Computed values

Task: estimate the DFT-r2SCAN result for the (100) surface of monoclinic V3PdAu2 [No. 12].
Answer: surface energy σ 1.43 J/m2

Q: What does DFT-r2SCAN give for orthorhombic calcium magnesium oxide (CaMgO2) [No. 59]?
A: The atomic volume is 12.6 A^3/atom.

Task: estimate the DFT-r2SCAN result for Th3Mo2Os5 [R-3m].
Answer: density ρ 16.29 g/cm^3, energy relative to competing phases 213 meV atom⁻¹, energy of cohesion 6.97 eV/atom and total density of states (TDOS) at EF 1.05 per eV per atom

Task: estimate the DFT-r2SCAN result for tetragonal Bi2ZnO6 [No. 136].
Answer: net magnetic moment μ 0.00 μB per atom